Simulation summary

When B2 YRh (Pm-3m) (partner: sapphire(0001), face: (1 1 1)) is calculated with r²SCAN, the work of adhesion to sapphire(0001) by r2SCAN is 3.00 J/m² and the wetting ratio with sapphire(0001) by r2SCAN is 0.95. We ran r²SCAN on B20 NiSi (P2$_1$3, No. 198) and found that its work of adhesion to sapphire(0001) by r2SCAN is 0.83 J/m², its energy of the interface with sapphire(0001) by r2SCAN is 1.91 J/m² and its wetting ratio with sapphire(0001) by r2SCAN is 0.48. We ran r²SCAN on Rh$_4$Ir$_5$ (I4/mmm, No. 139) and found that its work of adhesion to sapphire(0001) by r2SCAN is 1.37 J/m², its energy of the interface with sapphire(0001) by r2SCAN is 2.95 J/m² and its wetting ratio with sapphire(0001) by r2SCAN is 0.28. When Cu3GeTe4 (I-42m) (partner: sapphire(0001), face: (1 1 2)) is calculated with r²SCAN, the work of adhesion to sapphire(0001) by r2SCAN is 0.42 J/m² and the wetting ratio with sapphire(0001) by r2SCAN is 0.49.